Calculated properties

PBE run on CdSc2O4 (Fd-3m) finished: net magnetization = 0.00 μ_B/atom